Calculated properties

[RPBE//rev-vdW-DF2] reaction cyclo[C(CH3)CH2CH2CHCH]* → MeCpH* + H* on Al-terminated D023-ZrAl3(110), MeCpH: 1-methylcyclopentadiene (remark: not checked against measurements): reaction energy with each species adsorbed separately = 0.42 eV
[RPBE//rev-vdW-DF2] surface reaction CO2(a) → CO(a) + O(a) on Mo(321) at a pre-existing CO coverage of 9.0 nm⁻², simulation cell of 1.11 nm² in the surface plane (remark: not checked against measurements; the layer rearranges into a higher form than its reference, and a lower one may exist; the surface itself rearranges; the layer rearranges into a lower form than its reference; the layer has a lower arrangement that the search missed; the search may have missed a lower arrangement of the layer): reaction energy with each species adsorbed separately = -0.09 eV
[RPBE//r2SCAN+rVV10] Ru(10-10) with 4.4 F per nm² on its terrace, etch step *RuO3 + *F → RuO3F(g) (the Ru is an adatom, and takes F from the terrace), 0.92 nm² cell (remark: not checked against measurements; its electronic state is in doubt; r2SCAN+rVV10's magnetism here may be an artefact; the open-shell product is less sure): overall reaction energy to the desorbed products = 4.09 eV, energy to desorb the gaseous product = 4.34 eV
[RPBE//rev-vdW-DF2] surface reaction Al(CH3)Cl_ads → AlCl_ads + CH3_ads on NiAl(100), Al termination (remark: this method puts whole depositions too far uphill): reaction energy with each species adsorbed separately = -0.60 eV